PdAsP (Cc) / r2SCAN+rVV10 (remark: without LO-TO splitting) / top optical phonon: 399 cm⁻¹
Y<sub>3</sub>Pa<sub>2</sub>Ir<sub>2</sub> (C2) / r2SCAN / volume: 26.0 Å³ per atom
GaSI (Pca2<sub>1</sub>) / HSE06+D3 / net moment: 0.00 μB per atom
SrLu2S4 (Pnma), temperature: 300 / r2SCAN / lattice thermal conductivity in its best direction at 300 K by the Boltzmann equation in r2SCAN: 4.49 W/(m K) / mean lattice thermal conductivity with one isotope of each element at 300 K by the Boltzmann equation in r2SCAN: 2.89 W/(m K) / share of the heat-carrying phonons' scattering that is by four-phonon collisions at 300 K by the Boltzmann equation in r2SCAN: 6 % / free path beyond which half of the heat is carried at 300 K by the Boltzmann equation in r2SCAN: 38.6 nm
Ca<sub>2</sub>AgAl<sub>7</sub> (P4mm) / anisotropic Eliashberg theory in r2SCAN / superconducting temperature by anisotropic Eliashberg theory in r2SCAN: 0.0 K
Mg<sub>2</sub>Pt (P4/nmm) / r2SCAN / volume: 18.4 Å³ per atom
Zr<sub>2</sub>Os (I4/mcm) / anisotropic Eliashberg theory in PBEsol / superconducting temperature by anisotropic Eliashberg theory: 1.4 K
In<sub>3</sub>Ta<sub>3</sub>O<sub>6</sub>(BO<sub>3</sub>)<sub>2</sub> (P-62m) / HSE06 / calculated band gap: 2.19 eV
Ba<sub>5</sub>Tl<sub>5</sub>Pb (P-6m2) / r2SCAN / density: 7.66 g/cm³ / energy above competing phases: 72 meV/atom / cohesive energy: 2.64 eV/atom / states at Fermi level: 0.44 per eV per atom
K3CuI4 (I-43m) / r2SCAN+rVV10 (remark: without LO-TO splitting) / top optical phonon: 137 cm⁻¹
PdInGaTe<sub>3</sub> (P3m1) / anisotropic Eliashberg theory in r2SCAN / superconducting temperature by anisotropic Eliashberg theory in r2SCAN: 4.8 K
Sc<sub>2</sub>Tc<sub>3</sub>Ru (R-3m) / r2SCAN / density: 8.06 g/cm³ / energy above competing phases: 34 meV/atom / states at Fermi level: 0.85 per eV per atom